Relaxed structures from a DFT study of these cases:
- a Si vacancy with added H near the interface of SiO2 on 4H-SiC(11-20)
- a Si vacancy near the interface of SiO2 on 4H-SiC(11-20)

They can include metastable forms and reference structures, such as a clean host or a free molecule. Learned potentials proposed many of the starting structures, and made any amorphous part.

A periodic cell (C80H5O57Si105, charge +2, net moment 1 μB), relaxed in r2SCAN:
247
Lattice="10.6618 0 0 0 10.0772 0 0.455 0.5969 26.1351" pbc="T T T"
C 8.1 2.124 0.511
Si 2.8 0.167 0.612
C 2.796 2.088 0.609
C 4.552 7.08 0.633
Si 6.344 7.63 0.631
C 6.416 9.527 0.596
Si 8.119 0.221 0.691
Si 4.572 5.189 0.693
C 10.049 7.23 0.711
C 1.086 9.52 0.745
Si 1.001 2.639 0.765
Si 6.327 2.732 0.75
C 0.931 4.537 0.771
C 6.337 4.603 0.803
Si 9.923 5.361 0.766
Si 1.173 7.675 0.868
Si 5.452 0.154 2.142
Si 9.018 2.735 2.12
Si 0.126 0.175 2.205
C 5.462 2.042 2.244
Si 3.696 2.674 2.176
C 3.689 4.557 2.225
C 7.274 7.113 2.196
Si 3.724 7.715 2.224
Si 9.049 7.777 2.203
C 3.681 9.619 2.181
C 9.015 9.662 2.211
C 0.111 2.058 2.256
C 9.031 4.626 2.258
Si 1.917 5.167 2.269
Si 7.254 5.23 2.287
C 1.987 7.036 2.353
Si 2.811 0.167 3.727
Si 8.136 0.197 3.736
C 2.802 2.059 3.735
C 8.139 2.09 3.712
Si 6.388 7.734 3.735
C 1.038 9.608 3.747
C 6.367 9.617 3.709
Si 1.021 2.68 3.771
Si 6.359 2.683 3.761
C 1.026 4.561 3.806
C 6.359 4.573 3.8
Si 4.589 5.201 3.758
Si 9.921 5.215 3.788
C 4.621 7.099 3.755
C 9.925 7.116 3.76
Si 1.045 7.72 3.798
Si 0.149 0.163 5.281
Si 5.48 0.164 5.259
C 0.143 2.054 5.306
C 5.48 2.057 5.304
Si 3.702 2.679 5.271
Si 9.033 2.691 5.271
C 3.704 4.569 5.306
C 9.035 4.578 5.331
Si 1.931 5.199 5.314
Si 7.259 5.207 5.312
C 1.938 7.093 5.33
C 7.268 7.102 5.288
Si 3.715 7.72 5.28
Si 9.037 7.733 5.284
C 3.706 9.607 5.276
C 9.029 9.623 5.285
Si 2.821 0.157 6.809
Si 8.148 0.172 6.815
C 2.82 2.052 6.821
C 8.149 2.066 6.834
Si 1.043 2.675 6.821
Si 6.374 2.682 6.83
Si 4.602 5.199 6.829
C 4.605 7.092 6.825
C 9.933 7.101 6.832
Si 1.048 7.718 6.841
Si 6.377 7.723 6.81
C 1.045 9.603 6.831
C 6.374 9.611 6.815
C 1.045 4.565 6.863
C 6.377 4.57 6.858
Si 9.934 5.206 6.852
Si 3.716 2.667 8.348
Si 3.718 7.712 8.346
Si 9.044 7.729 8.344
Si 5.489 10.237 8.348
C 0.154 2.042 8.36
C 5.494 2.054 8.384
Si 9.047 2.683 8.367
C 3.719 4.556 8.387
C 9.051 4.572 8.423
Si 1.946 5.195 8.379
Si 7.276 5.204 8.37
C 1.945 7.084 8.388
C 7.272 7.097 8.361
C 3.715 9.598 8.36
C 9.038 9.616 8.368
Si 0.158 10.227 8.356
C 2.828 2.036 9.888
C 8.169 2.082 9.939
Si 1.048 2.656 9.863
Si 6.386 2.669 9.916
C 1.047 4.54 9.932
C 6.404 4.56 9.927
Si 4.612 5.189 9.907
Si 9.955 5.23 9.934
C 4.609 7.077 9.886
C 9.951 7.104 9.881
Si 1.062 7.694 9.91
Si 6.381 7.725 9.874
C 1.053 9.588 9.917
C 6.379 9.611 9.901
Si 2.827 10.217 9.888
Si 8.16 10.243 9.902
C 10.808 2.059 11.405
Si 3.742 2.637 11.403
Si 7.248 5.227 11.446
C 7.29 7.102 11.411
Si 3.729 7.669 11.413
Si 9.062 7.709 11.386
C 3.709 9.564 11.442
C 9.045 9.596 11.45
Si 5.483 10.227 11.432
Si 10.82 10.215 11.439
C 5.507 2.041 11.473
Si 9.047 2.704 11.484
C 3.745 4.519 11.473
Si 1.956 5.077 11.473
C 1.941 6.999 11.48
C 9.133 4.68 11.614
Si 1.126 2.731 12.842
C 2.81 2.002 12.886
C 9.524 5.375 12.887
C 9.884 6.873 12.925
C 4.691 7.021 12.89
Si 6.425 7.746 12.928
C 8.148 2.055 13.018
Si 6.38 2.668 13.031
C 6.413 4.562 13
Si 4.641 5.15 12.995
Si 1.077 7.618 12.998
C 1.021 9.525 12.989
C 6.356 9.625 12.975
Si 2.794 10.178 12.963
Si 8.137 10.233 12.975
C 10.799 2.053 14.24
C 9.174 4.726 14.194
Si 3.591 2.555 14.446
Si 9.135 2.804 14.395
Si 7.317 5.324 14.432
Si 3.926 7.694 14.379
C 9.072 9.557 14.43
C 7.304 7.167 14.489
Si 9.065 7.702 14.468
C 3.761 9.518 14.47
Si 10.779 10.253 14.47
C 5.391 2.021 14.562
C 3.832 4.47 14.643
C 2.133 7.192 14.568
Si 5.497 10.205 14.559
Si 2.31 5.433 14.947
H 8.574 9.866 15.36
H 2.863 2.074 15.637
O 0.986 4.846 15.599
Si 10.082 5.378 15.721
O 9.889 6.991 15.729
O 4.805 7.233 15.708
O 6.594 4.918 15.826
O 0.651 9.546 15.845
O 3.146 9.458 15.818
O 6.238 9.456 15.821
O 8.616 2.528 15.918
O 5.56 2.612 15.893
Si 5.155 4.202 16.05
Si 6.333 7.813 15.97
Si 1.83 8.451 15.99
O 9.545 4.67 17.046
O 10.887 2.34 17.233
Si 9.43 3.045 17.247
O 1.674 7.559 17.311
O 6.959 7.417 17.395
O 4.55 4.588 17.468
H 0.663 2.081 18.052
O 8.623 2.768 18.58
Si 1.754 7.768 18.933
Si 7.179 8.042 18.899
O 8.628 8.764 18.898
Si 4.606 4.217 19.055
O 3.327 8.056 19.138
O 5.886 8.995 19.121
O 3.819 2.847 19.252
O 0.646 8.894 19.275
O 6.137 4.051 19.504
O 3.777 10.451 19.541
O 1.456 6.441 19.808
Si 4.426 9.021 19.818
O 9.704 0.792 19.908
O 3.844 5.359 19.877
Si 9.84 9.275 19.861
Si 9.04 2.231 20.051
O 7.206 6.963 20.082
Si 3.249 1.704 20.219
O 1.639 1.889 20.221
O 10.136 3.204 20.73
Si 2.526 5.665 20.773
O 7.651 2.273 20.858
Si 6.766 3.626 20.947
Si 0.967 2.938 21.276
O 1.805 4.324 21.287
O 7.691 4.833 21.446
O 4.554 8.655 21.378
O 9.739 8.722 21.358
Si 7.207 6.358 21.588
O 3.663 1.719 21.771
O 5.565 3.402 21.973
O 3.049 6.569 22.011
O 5.708 6.439 22.188
Si 4.412 7.385 22.377
O 8.235 7.058 22.605
Si 4.87 2.166 22.734
O 1.006 2.306 22.771
Si 9.015 8.457 22.773
O 5.863 0.935 22.961
O 7.947 9.598 23.134
Si 7.149 0.688 23.91
O 8.041 2.043 23.927
O 4.39 7.926 23.888
O 10.158 8.342 23.916
O 10.023 3.769 24.022
O 4.37 2.707 24.146
Si 0.843 3.142 24.152
O 2.193 4.053 24.337
O 7.584 4.579 24.419
Si 8.63 3.314 24.733
Si 3.583 3.661 25.153
O 7.452 7.422 25.436
Si 3.956 8.364 25.366
Si 10.313 8.999 25.378
O 6.455 10.484 25.374
O 4.326 5.071 25.511
Si 7.77 5.8 25.494
O 0.981 9.967 25.516
O 3.867 10 25.475
O 9.157 10.128 25.509
O 0.75 2.461 25.625
H 6.009 2.895 25.721
O 9.379 5.645 25.67
O 2.473 7.743 25.69
H 1.91 5.529 26.032

A periodic cell (C80H5O57Si105, charge +2, net moment 1 μB), relaxed in HSE06:
247
Lattice="10.6618 0 0 0 10.0772 0 0.455 0.5969 26.1351" pbc="T T T"
C 8.099 2.116 0.535
Si 2.795 0.154 0.629
C 2.797 2.076 0.625
C 4.549 7.07 0.646
Si 6.342 7.618 0.649
C 6.412 9.52 0.606
Si 8.115 0.211 0.713
Si 4.572 5.18 0.717
C 10.048 7.221 0.727
Si 1.004 2.632 0.78
Si 6.326 2.725 0.771
C 0.932 4.528 0.791
C 6.335 4.594 0.831
Si 9.924 5.352 0.792
C 1.078 9.511 0.753
Si 1.172 7.667 0.887
Si 9.017 2.726 2.137
Si 5.452 0.142 2.153
Si 0.126 0.165 2.218
Si 3.695 2.663 2.189
C 3.688 4.546 2.243
C 7.275 7.104 2.211
Si 3.724 7.706 2.236
Si 9.05 7.768 2.218
C 3.68 9.609 2.193
C 9.016 9.653 2.227
C 0.109 2.048 2.268
C 5.46 2.03 2.258
C 9.03 4.617 2.278
Si 1.917 5.157 2.285
Si 7.255 5.222 2.308
C 1.989 7.026 2.368
Si 2.81 0.158 3.736
Si 8.134 0.189 3.748
C 2.8 2.05 3.744
C 8.137 2.081 3.723
Si 6.389 7.726 3.746
C 6.366 9.608 3.718
Si 1.02 2.671 3.78
Si 6.358 2.674 3.772
C 1.026 4.552 3.819
C 6.358 4.564 3.815
Si 4.589 5.192 3.77
Si 9.922 5.207 3.802
C 4.623 7.09 3.763
C 9.926 7.107 3.771
Si 1.046 7.712 3.809
C 1.038 9.6 3.756
Si 0.148 0.156 5.287
Si 5.478 0.157 5.264
C 0.14 2.045 5.311
C 5.477 2.049 5.311
Si 3.701 2.671 5.276
Si 9.032 2.683 5.278
C 3.704 4.561 5.314
C 9.035 4.57 5.34
Si 1.932 5.192 5.322
Si 7.26 5.199 5.321
C 1.94 7.085 5.338
C 7.27 7.094 5.295
Si 3.715 7.712 5.285
Si 9.038 7.725 5.291
C 3.706 9.6 5.281
C 9.029 9.616 5.291
Si 8.147 0.166 6.817
C 2.818 2.045 6.822
C 8.147 2.059 6.836
Si 1.042 2.668 6.822
Si 6.372 2.675 6.832
Si 4.603 5.193 6.833
C 4.607 7.085 6.826
C 9.935 7.094 6.834
Si 1.05 7.711 6.844
Si 6.378 7.717 6.812
C 1.045 9.596 6.832
C 6.373 9.605 6.816
Si 2.82 10.228 6.81
C 1.045 4.558 6.867
C 6.377 4.564 6.862
Si 9.935 5.2 6.857
Si 3.714 2.662 8.344
Si 3.719 7.706 8.343
Si 9.045 7.725 8.342
Si 5.488 10.233 8.344
C 0.152 2.035 8.356
C 5.492 2.049 8.382
Si 9.046 2.677 8.365
C 3.719 4.551 8.386
C 9.051 4.567 8.424
Si 1.947 5.189 8.378
Si 7.277 5.2 8.37
C 1.947 7.078 8.387
C 7.274 7.092 8.359
C 3.714 9.593 8.357
C 9.038 9.612 8.366
Si 0.157 10.221 8.353
C 2.825 2.032 9.881
C 8.167 2.079 9.935
Si 1.046 2.652 9.855
Si 6.386 2.666 9.909
C 1.047 4.536 9.926
C 6.405 4.557 9.923
Si 4.613 5.185 9.902
Si 9.957 5.228 9.93
C 4.611 7.072 9.88
C 9.953 7.101 9.875
Si 1.064 7.689 9.906
Si 6.381 7.722 9.868
C 1.053 9.583 9.91
C 6.379 9.608 9.893
Si 2.826 10.213 9.881
Si 8.158 10.241 9.895
C 10.806 2.057 11.393
Si 3.742 2.635 11.39
Si 7.247 5.228 11.438
C 7.292 7.101 11.402
Si 3.727 7.666 11.403
Si 9.062 7.708 11.374
C 3.708 9.56 11.431
C 9.045 9.594 11.439
Si 5.481 10.225 11.419
Si 10.819 10.215 11.426
C 5.505 2.039 11.46
Si 9.046 2.703 11.476
C 3.746 4.517 11.463
Si 1.956 5.066 11.466
C 1.942 6.99 11.474
C 9.137 4.681 11.608
Si 1.129 2.739 12.817
C 2.807 2.001 12.869
C 9.516 5.378 12.871
C 9.883 6.867 12.909
C 4.693 7.021 12.876
Si 6.425 7.748 12.915
Si 2.793 10.179 12.947
C 8.145 2.056 13.007
Si 6.378 2.667 13.015
C 6.413 4.561 12.986
Si 4.642 5.15 12.982
Si 1.077 7.617 12.985
C 1.021 9.522 12.97
C 6.354 9.627 12.958
Si 8.136 10.234 12.959
C 10.799 2.056 14.211
C 9.172 4.732 14.171
Si 3.592 2.559 14.423
Si 9.137 2.81 14.377
Si 7.313 5.331 14.415
Si 3.93 7.704 14.36
Si 9.066 7.703 14.444
C 9.072 9.558 14.41
Si 10.777 10.255 14.442
C 5.391 2.028 14.542
C 7.303 7.173 14.475
C 3.754 9.526 14.457
Si 5.492 10.212 14.534
C 3.834 4.474 14.625
C 2.137 7.201 14.555
Si 2.319 5.444 14.933
H 8.576 9.864 15.34
H 2.871 2.082 15.62
O 0.988 4.856 15.557
Si 10.088 5.389 15.691
O 9.896 6.998 15.7
O 4.806 7.249 15.689
O 6.589 4.926 15.807
O 3.145 9.471 15.784
O 6.238 9.467 15.792
O 0.654 9.557 15.817
O 8.639 2.544 15.906
O 5.569 2.616 15.853
Si 5.159 4.198 16.028
Si 6.332 7.829 15.952
Si 1.833 8.466 15.97
O 9.562 4.689 17.02
O 10.909 2.372 17.222
Si 9.451 3.068 17.23
O 1.682 7.593 17.301
O 4.555 4.565 17.45
O 6.954 7.452 17.381
H 0.673 2.1 18.04
O 8.647 2.809 18.567
Si 1.741 7.783 18.926
Si 7.162 8.053 18.894
O 8.607 8.775 18.924
Si 4.6 4.217 19.041
O 5.867 8.996 19.127
O 3.306 8.077 19.154
O 3.817 2.85 19.253
O 0.621 8.891 19.271
O 6.125 4.059 19.506
O 3.776 10.465 19.552
O 3.827 5.364 19.842
O 1.449 6.45 19.789
Si 4.412 9.033 19.829
O 9.703 0.815 19.861
Si 9.828 9.299 19.863
Si 9.049 2.255 20.033
O 7.183 6.957 20.057
Si 3.254 1.716 20.233
O 1.647 1.902 20.244
O 10.143 3.21 20.734
O 7.66 2.297 20.835
Si 2.522 5.678 20.75
Si 6.767 3.64 20.942
Si 0.971 2.957 21.285
O 1.801 4.344 21.279
O 7.681 4.853 21.439
O 4.539 8.673 21.389
O 9.744 8.798 21.379
Si 7.202 6.379 21.571
O 3.683 1.734 21.778
O 5.583 3.406 21.981
O 3.055 6.575 21.987
O 5.713 6.472 22.187
Si 4.405 7.398 22.378
O 8.246 7.087 22.562
Si 4.883 2.18 22.747
O 1.012 2.338 22.782
Si 9.016 8.482 22.78
O 5.872 0.953 22.992
O 7.938 9.6 23.169
Si 7.152 0.695 23.943
O 4.363 7.917 23.895
O 10.151 8.347 23.929
O 8.052 2.04 23.962
O 10.024 3.767 24.054
O 4.372 2.726 24.151
Si 0.845 3.151 24.173
O 2.193 4.058 24.369
O 7.588 4.569 24.454
Si 8.636 3.311 24.768
Si 3.583 3.658 25.174
Si 3.947 8.352 25.38
Si 10.31 8.991 25.396
O 6.462 10.487 25.404
O 4.327 5.062 25.539
Si 7.771 5.787 25.528
O 7.45 7.403 25.46
O 0.974 9.958 25.546
O 3.864 9.985 25.496
O 9.154 10.116 25.535
O 0.757 2.457 25.638
H 6.007 2.896 25.738
O 9.377 5.631 25.702
O 2.467 7.736 25.71
H 1.907 5.523 26.052

A periodic cell (C80H5O57Si105, charge +1), relaxed in HSE06:
247
Lattice="10.6618 0 0 0 10.0772 0 0.455 0.5969 26.1351" pbc="T T T"
C 8.106 2.125 0.548
Si 2.801 0.162 0.637
C 2.805 2.084 0.633
C 6.42 9.528 0.617
Si 8.123 0.22 0.725
Si 4.577 5.189 0.727
C 4.554 7.078 0.653
C 10.055 7.231 0.737
Si 6.347 7.627 0.659
Si 1.012 2.642 0.791
Si 6.333 2.734 0.782
C 0.938 4.539 0.806
C 6.341 4.603 0.842
Si 9.929 5.362 0.805
C 1.083 9.52 0.761
Si 1.178 7.676 0.897
Si 0.132 0.175 2.228
Si 5.458 0.152 2.163
Si 3.701 2.672 2.2
Si 9.023 2.735 2.15
C 7.28 7.114 2.22
Si 3.73 7.715 2.244
Si 9.056 7.778 2.229
C 3.686 9.619 2.202
C 9.022 9.663 2.238
C 5.466 2.04 2.268
C 0.116 2.058 2.279
C 3.694 4.556 2.253
C 9.036 4.627 2.291
Si 1.922 5.167 2.301
Si 7.261 5.232 2.32
C 1.995 7.036 2.378
Si 2.815 0.168 3.746
C 8.143 2.092 3.734
C 6.371 9.619 3.726
Si 8.14 0.199 3.76
C 2.805 2.06 3.753
Si 1.025 2.682 3.795
Si 6.363 2.685 3.784
C 1.032 4.563 3.835
C 6.364 4.574 3.825
Si 4.594 5.203 3.782
Si 9.928 5.218 3.817
C 4.629 7.101 3.771
C 9.932 7.118 3.78
Si 1.051 7.722 3.821
Si 6.394 7.736 3.757
C 1.043 9.611 3.765
Si 0.152 0.168 5.299
Si 5.483 0.168 5.276
C 0.145 2.058 5.324
C 5.482 2.06 5.32
Si 3.705 2.682 5.288
Si 9.036 2.695 5.293
C 3.709 4.572 5.324
Si 1.937 5.204 5.344
Si 7.265 5.21 5.334
C 1.945 7.097 5.346
C 7.275 7.105 5.303
Si 3.721 7.723 5.296
Si 9.044 7.736 5.303
C 3.71 9.611 5.289
C 9.033 9.627 5.3
C 9.041 4.582 5.352
Si 2.824 0.163 6.822
Si 8.151 0.177 6.83
C 2.821 2.057 6.83
C 8.152 2.071 6.846
Si 1.045 2.683 6.842
Si 6.376 2.686 6.846
Si 4.607 5.203 6.847
C 4.612 7.096 6.832
C 9.94 7.106 6.842
Si 6.384 7.728 6.824
C 1.047 9.61 6.84
C 6.377 9.615 6.823
C 1.051 4.572 6.891
C 6.382 4.575 6.871
Si 9.941 5.211 6.875
Si 1.054 7.723 6.855
C 0.158 2.059 8.374
C 5.494 2.059 8.389
Si 3.716 2.673 8.357
Si 9.05 2.691 8.383
C 3.722 4.562 8.393
C 9.06 4.58 8.436
Si 1.951 5.202 8.417
Si 7.284 5.209 8.384
C 1.951 7.092 8.389
C 7.28 7.102 8.364
Si 3.723 7.716 8.354
Si 9.051 7.736 8.355
C 3.717 9.603 8.363
C 9.042 9.625 8.373
Si 0.16 10.243 8.366
Si 5.49 10.243 8.357
C 2.825 2.041 9.884
C 8.166 2.087 9.942
Si 1.054 2.677 9.888
Si 6.384 2.674 9.925
C 6.408 4.564 9.925
Si 4.618 5.19 9.912
C 4.618 7.08 9.88
C 9.959 7.112 9.88
Si 1.069 7.713 9.907
Si 6.385 7.728 9.878
C 1.051 9.602 9.909
C 6.38 9.616 9.899
Si 2.826 10.225 9.892
Si 8.158 10.25 9.907
C 1.061 4.561 9.99
Si 9.966 5.238 9.954
C 10.806 2.067 11.395
Si 3.723 2.645 11.401
Si 7.256 5.226 11.445
C 1.955 7.053 11.448
C 7.292 7.102 11.403
Si 3.739 7.681 11.405
Si 9.062 7.709 11.386
C 3.716 9.569 11.431
C 9.04 9.596 11.443
Si 5.481 10.234 11.432
Si 10.81 10.212 11.434
C 5.493 2.047 11.468
Si 9.042 2.708 11.494
C 3.751 4.525 11.458
Si 1.987 5.157 11.544
C 9.134 4.682 11.607
C 2.794 1.979 12.874
Si 1.043 2.425 12.947
C 9.521 5.376 12.878
C 9.882 6.87 12.907
C 4.694 7.008 12.871
Si 6.421 7.74 12.923
C 8.141 2.051 13.008
Si 6.385 2.66 13.025
C 6.424 4.552 12.982
Si 4.657 5.131 12.979
Si 1.08 7.643 12.976
C 1.012 9.537 12.976
C 6.349 9.621 12.964
Si 2.798 10.148 12.959
Si 8.133 10.235 12.972
C 9.181 4.714 14.162
C 10.812 2.007 14.388
Si 3.6 2.549 14.419
Si 9.172 2.761 14.392
Si 7.321 5.307 14.418
Si 3.907 7.66 14.364
Si 9.063 7.695 14.447
C 9.057 9.543 14.416
C 5.394 2.009 14.541
C 2.114 7.17 14.501
C 7.302 7.153 14.473
C 3.748 9.49 14.466
Si 5.482 10.194 14.548
Si 10.758 10.262 14.482
C 3.821 4.451 14.578
Si 2.186 5.331 14.589
H 8.551 9.841 15.344
O 0.981 4.861 15.535
H 2.917 2.056 15.628
Si 10.095 5.376 15.682
O 9.885 6.987 15.698
O 4.8 7.216 15.685
O 6.557 4.918 15.792
O 3.112 9.413 15.778
O 6.228 9.438 15.8
O 0.62 9.465 15.817
O 5.527 2.617 15.851
O 8.551 2.568 15.897
Si 6.322 7.798 15.947
Si 1.805 8.384 15.948
Si 5.111 4.207 16.004
H 0.603 2.218 16.423
O 9.527 4.701 17.008
Si 9.412 3.075 17.203
O 10.861 2.378 17.291
O 1.679 7.538 17.3
O 4.546 4.553 17.449
O 6.943 7.426 17.384
O 8.65 2.815 18.567
Si 1.737 7.757 18.912
Si 7.16 8.037 18.887
O 8.606 8.755 18.919
Si 4.592 4.208 19.034
O 5.867 8.979 19.125
O 3.298 8.075 19.152
O 3.799 2.853 19.277
O 0.615 8.861 19.265
O 6.117 4.048 19.509
O 3.803 10.464 19.56
O 1.454 6.438 19.805
Si 4.411 9.021 19.823
O 9.682 0.791 19.89
O 3.841 5.362 19.852
Si 9.831 9.284 19.854
Si 9.07 2.249 20.017
O 7.18 6.959 20.07
Si 3.254 1.703 20.244
O 1.656 1.842 20.316
O 7.678 2.3 20.83
O 10.152 3.194 20.753
Si 2.529 5.66 20.753
Si 6.781 3.636 20.933
Si 0.979 2.934 21.293
O 1.816 4.322 21.287
O 7.689 4.854 21.438
O 4.539 8.654 21.385
O 9.748 8.767 21.372
Si 7.204 6.376 21.578
O 3.716 1.725 21.786
O 5.616 3.409 22
O 3.059 6.553 22.001
O 5.718 6.465 22.208
Si 4.404 7.386 22.379
O 8.24 7.086 22.582
Si 4.904 2.185 22.751
O 1.013 2.341 22.809
Si 9.025 8.476 22.776
O 5.889 0.956 23.01
O 7.96 9.606 23.177
O 4.359 7.919 23.898
O 10.156 8.349 23.936
Si 7.172 0.698 23.951
O 8.071 2.044 23.979
O 10.033 3.788 24.078
O 4.383 2.734 24.157
Si 0.852 3.162 24.186
O 2.2 4.069 24.387
O 7.595 4.576 24.468
Si 8.645 3.319 24.78
Si 3.594 3.663 25.179
Si 3.952 8.358 25.381
Si 10.315 8.997 25.4
O 6.474 10.493 25.413
O 4.336 5.068 25.55
Si 7.775 5.797 25.538
O 7.454 7.412 25.471
O 3.87 9.992 25.505
O 9.16 10.123 25.547
O 0.98 9.965 25.553
O 0.762 2.467 25.653
H 6.016 2.903 25.748
O 9.381 5.646 25.716
O 2.472 7.744 25.72
H 1.915 5.532 26.068

A periodic cell (C80H5O57Si105, net moment 1 μB), relaxed in HSE06:
247
Lattice="10.6618 0 0 0 10.0772 0 0.455 0.5969 26.1351" pbc="T T T"
C 8.107 2.125 0.55
Si 2.801 0.161 0.64
C 2.806 2.084 0.634
C 6.42 9.528 0.619
Si 8.123 0.219 0.728
Si 4.577 5.188 0.731
C 4.554 7.078 0.654
C 10.054 7.23 0.738
Si 6.348 7.627 0.663
Si 1.012 2.642 0.796
Si 6.333 2.734 0.785
C 0.938 4.539 0.809
C 6.342 4.603 0.843
Si 9.929 5.362 0.81
C 1.083 9.52 0.762
Si 1.177 7.676 0.901
Si 0.133 0.175 2.233
Si 5.458 0.151 2.168
Si 3.7 2.672 2.204
Si 9.023 2.735 2.156
C 7.28 7.113 2.221
Si 3.73 7.715 2.248
Si 9.056 7.778 2.234
C 3.685 9.618 2.202
C 9.022 9.663 2.239
C 5.466 2.04 2.268
C 0.117 2.058 2.281
C 3.693 4.556 2.253
C 9.037 4.626 2.292
Si 1.922 5.167 2.308
Si 7.26 5.231 2.324
C 1.994 7.036 2.378
C 8.143 2.092 3.734
C 6.371 9.619 3.727
Si 2.815 0.168 3.751
Si 8.14 0.199 3.765
C 2.805 2.06 3.753
Si 1.025 2.682 3.802
Si 6.362 2.684 3.789
C 1.032 4.564 3.838
C 6.364 4.574 3.824
Si 4.594 5.202 3.787
Si 9.927 5.217 3.823
C 4.629 7.101 3.771
C 9.932 7.118 3.781
Si 1.052 7.722 3.826
Si 6.395 7.735 3.762
C 1.043 9.611 3.766
Si 0.152 0.168 5.306
Si 5.483 0.167 5.282
C 0.145 2.059 5.326
C 5.482 2.06 5.319
Si 3.704 2.682 5.294
Si 9.036 2.695 5.3
C 3.708 4.572 5.323
Si 7.264 5.209 5.34
C 1.944 7.097 5.346
C 7.275 7.105 5.302
Si 3.721 7.723 5.302
Si 9.044 7.735 5.311
C 3.71 9.611 5.288
C 9.033 9.627 5.3
C 9.041 4.582 5.351
Si 1.935 5.204 5.355
Si 2.823 0.163 6.828
Si 8.152 0.176 6.838
C 2.819 2.057 6.829
C 8.151 2.07 6.844
C 4.612 7.096 6.83
C 9.94 7.106 6.842
Si 6.385 7.726 6.831
C 1.047 9.611 6.841
C 6.377 9.615 6.822
Si 1.043 2.684 6.852
Si 6.376 2.686 6.852
C 1.049 4.573 6.897
C 6.382 4.575 6.868
Si 4.605 5.203 6.852
Si 9.938 5.21 6.883
Si 1.054 7.723 6.862
C 0.158 2.062 8.379
C 5.491 2.058 8.385
Si 3.715 2.676 8.361
Si 9.048 2.693 8.39
C 3.717 4.564 8.387
C 9.06 4.58 8.431
Si 1.948 5.202 8.436
Si 7.281 5.207 8.393
C 1.951 7.093 8.387
C 7.282 7.101 8.362
Si 3.723 7.716 8.36
Si 9.054 7.731 8.369
C 3.716 9.604 8.361
C 9.043 9.623 8.373
Si 0.159 10.245 8.374
Si 5.49 10.243 8.363
C 2.826 2.042 9.882
C 8.163 2.086 9.937
Si 1.057 2.685 9.902
Si 6.382 2.682 9.926
C 6.392 4.567 9.915
Si 4.618 5.19 9.91
C 4.621 7.082 9.875
C 9.959 7.106 9.887
Si 1.068 7.709 9.913
Si 6.39 7.725 9.886
C 1.051 9.602 9.907
C 6.381 9.616 9.896
Si 2.826 10.226 9.897
Si 8.158 10.253 9.912
C 1.069 4.567 10.011
Si 9.961 5.221 9.975
C 10.803 2.062 11.395
Si 3.725 2.653 11.4
C 3.756 4.529 11.449
Si 7.278 5.211 11.439
C 1.968 7.071 11.439
C 7.295 7.099 11.4
Si 3.742 7.685 11.404
Si 9.063 7.706 11.408
C 3.721 9.573 11.427
C 9.037 9.6 11.438
Si 5.485 10.238 11.434
Si 10.805 10.208 11.435
C 5.494 2.049 11.465
Si 9.042 2.728 11.489
C 9.092 4.668 11.568
Si 2 5.18 11.59
C 2.793 1.98 12.868
C 9.533 5.369 12.873
C 9.901 6.898 12.908
C 4.698 7.01 12.865
Si 6.428 7.733 12.92
C 8.148 2.055 13.008
Si 1.03 2.358 12.957
Si 6.393 2.669 13.024
C 6.425 4.551 12.975
Si 4.671 5.129 12.97
Si 1.07 7.643 12.969
C 1.016 9.545 12.972
C 6.351 9.621 12.962
Si 2.801 10.145 12.959
Si 8.136 10.241 12.974
C 9.144 4.697 14.193
C 10.806 1.992 14.402
Si 3.605 2.558 14.409
Si 9.172 2.779 14.402
Si 7.346 5.29 14.418
Si 3.906 7.656 14.356
Si 9.068 7.687 14.427
C 9.052 9.541 14.42
C 5.397 2.011 14.536
Si 2.16 5.317 14.456
C 7.307 7.149 14.464
C 2.121 7.172 14.484
C 3.753 9.49 14.464
Si 5.485 10.195 14.545
Si 10.753 10.249 14.484
C 3.817 4.454 14.554
H 8.55 9.849 15.345
O 0.991 4.854 15.464
H 2.921 2.06 15.615
Si 10.104 5.35 15.649
O 9.886 6.967 15.682
O 4.799 7.222 15.683
O 5.52 2.633 15.842
O 6.525 4.95 15.788
O 0.618 9.447 15.816
O 3.106 9.413 15.771
O 6.231 9.435 15.799
O 8.562 2.555 15.916
Si 6.328 7.79 15.926
Si 1.806 8.365 15.925
Si 5.09 4.227 15.977
H 0.618 2.18 16.442
O 9.595 4.689 17.019
Si 9.441 3.071 17.2
O 10.873 2.338 17.31
O 1.685 7.538 17.296
O 4.527 4.55 17.438
O 6.938 7.433 17.381
O 8.672 2.825 18.572
Si 1.735 7.754 18.899
Si 7.157 8.043 18.873
O 8.601 8.768 18.924
Si 4.587 4.21 19.012
O 5.866 8.985 19.134
O 3.294 8.069 19.165
O 3.801 2.854 19.282
O 0.615 8.858 19.27
O 6.112 4.052 19.499
O 3.795 10.462 19.562
O 1.452 6.437 19.802
Si 4.407 9.021 19.822
O 9.688 0.793 19.913
O 3.842 5.359 19.851
Si 9.831 9.286 19.853
Si 9.076 2.254 20.016
O 7.18 6.968 20.066
Si 3.254 1.705 20.242
O 1.656 1.846 20.323
Si 2.529 5.662 20.744
O 7.679 2.305 20.826
O 10.15 3.196 20.771
Si 6.779 3.64 20.919
Si 0.982 2.939 21.298
O 1.817 4.327 21.292
O 7.684 4.859 21.43
O 4.536 8.662 21.39
O 9.749 8.762 21.373
Si 7.201 6.381 21.569
O 3.719 1.723 21.786
O 5.619 3.411 21.995
O 3.059 6.555 21.996
O 5.717 6.471 22.205
Si 4.401 7.39 22.375
O 8.235 7.087 22.581
Si 4.906 2.19 22.747
O 1.02 2.344 22.815
Si 9.024 8.475 22.774
O 5.892 0.962 23.013
O 7.96 9.607 23.178
O 4.355 7.917 23.898
O 10.152 8.349 23.938
Si 7.174 0.699 23.953
O 8.075 2.044 23.981
O 10.035 3.789 24.081
O 4.384 2.741 24.152
Si 0.854 3.165 24.189
O 2.201 4.073 24.391
O 7.597 4.576 24.469
Si 8.647 3.32 24.785
Si 3.596 3.664 25.182
Si 3.952 8.357 25.383
Si 10.314 8.996 25.404
O 6.475 10.494 25.413
Si 7.776 5.797 25.541
O 7.453 7.412 25.472
O 3.869 9.991 25.505
O 9.159 10.122 25.549
O 4.338 5.068 25.551
O 0.978 9.966 25.554
O 0.765 2.469 25.655
H 6.019 2.906 25.749
O 9.382 5.647 25.718
O 2.47 7.745 25.72
H 1.916 5.533 26.072
